DFT results

At the PBEsol level, NaO3 (P21) (ε_[001] = +1%, uniaxial) (remark: without LO-TO splitting) shows a highest optical phonon frequency at Γ of 1066 cm-1.